Computed values

Q: What does r2SCAN+rVV10 give for the band of the O-H stretch of weakly hydrogen-bonded OH bonded to Si (one mode per cell) at the reacting site after the step O-SiMe3* + AlMe2(OiPr) → O-AlMe(OiPr)* + SiMe4 (earlier: SiMe3(NMe2) binds at O-H and loses NMe2 as HNMe2) on OH-terminated α-cristobalite SiO2(101) with 4.9 single Si-OH groups per nm² (1.6 nm² supercell) (remark: such values missed their lab check in r2SCAN+rVV10; the product may have lower forms; rough for a hydrogen-bonded group)?
A: The anharmonic vibrational frequency in the Morse approximation is 3444 cm^-1.

Task: estimate the r2SCAN+rVV10 result for the band of the antisymmetric N-H stretch of weakly hydrogen-bonded NH2 bonded to Si (2 modes per cell) at the reacting site after the step Ru(dmbd)(CO)3 → Ru(dmbd)(CO)2* + CO (dmbd = 2,3-dimethylbutadiene) on β-phase Si3N4 (0001) surface with areal densities of 6.0 NH2/nm² and 6.0 NH/nm² (1.5 nm² supercell) (remark: such values missed their lab check in r2SCAN+rVV10; the product may have lower forms; rough for a hydrogen-bonded group).
Answer: anharmonic vibrational frequency in the Morse approximation 3467 cm^-1

Q: What does r2SCAN+rVV10 give for the band of the O-H stretch of weakly hydrogen-bonded OH bonded to two Al (the lower in wavenumber of 2 such; one mode per cell) at the reacting site after the step O-SiMe3* + Al2Me6 → O-Al2Me5* + SiMe4 (earlier: SiMe3(NMe2) binds at O-H and loses NMe2 as HNMe2) on hydroxylated α-Al2O3(0001) (15.3 bridging OH/nm²) (1.4 nm² supercell) (remark: such values missed their lab check in r2SCAN+rVV10; the product may have lower forms; rough for a hydrogen-bonded group)?
A: The anharmonic vibrational frequency in the Morse approximation is 3590 cm^-1.

Q: What does r2SCAN+rVV10 give for the band of the O-H stretch of hydrogen-bonded OH bonded to Ga and In (the lower in wavenumber of 2 such; one mode per cell) at the reacting site after the step O-H* + O-WF5* → (O)2WF4* + HF (earlier: WF6 binds at O-H and loses F as HF) on a-InGaZnO4 surface at a coverage of 6.9 OH/nm² (1.2 nm² supercell) (remark: such values missed their lab check in r2SCAN+rVV10; one small patch, and a learned potential made the glass; the product may have lower forms; rough for a hydrogen-bonded group)?
A: The anharmonic vibrational frequency in the Morse approximation is 2886 cm^-1.